When the reaction O-H* + O-Y(C5H5)2* → (O)2Y(C5H5)* + CpH (later ligand exchange; following O-H* + YCp3 → O-Y(C5H5)2* + CpH; the grafted Y is bonded to one O and one OH of the surface) on hydroxylated bixbyite Y2O3(111), with 3.1 bridging OH per nm² (1.94 nm² cell) is calculated with r²SCAN+rVV10 (remark: not checked against measurements; includes a rearrangement after desorption), the desorption energy of the gas-phase product is -0.08 eV.
We ran r2SCAN on a Zn atom (bonded to 4 O at 1.94 to 2.05 Å) (the higher in coupling of 2 such) in amorphous InZnO_x (In/Zn = 1/3) (pristine structure from quench run 5) (remark: such values missed their lab check; a learned potential made the glass) and found that its nuclear quadrupole coupling constant C_Q of ⁶⁷Zn is 15.1 MHz and its EFG asymmetry parameter η is 0.64.
We ran PBEsol ΔSCF on HSE06 geometries on an O atom (bonded to 1 H at 0.97 Å, 1 Ga at 1.99 Å, 1 Zn at 2.17 Å and 1 In at 2.20 Å; bonded to the added H; 3.2 Å into the amorphous InGaZnO4 from the interface) at Cu on Ga's site with added H (charge 0; spin moment 1 μB; 3.6 Å into the amorphous InGaZnO4 from the interface) in a stack of amorphous InGaZnO4 with an amorphous SiO2 overlayer (model #2) (remark: atoms' shifts narrowly missed their lab check; one small model of the interface; the mean of any spin-split line; a lower structure may be missing) and found that its O 1s XPS peak shift toward higher binding energy from the average position inside the amorphous InGaZnO4 before the defect is introduced is 1.60 eV.
We ran PBEsol on the band of the umbrella of CH3 bonded to C (4 modes per cell) at the reacting site after the step SiH3(NiPr2) → SiH3* + NiPr2* on clean Ru(0001) (cell area 1.0 nm²) (remark: such values missed their lab check in r2SCAN+rVV10; the product may have lower forms) and found that its intensity-weighted centroid of the harmonic frequencies is 1312 cm⁻¹.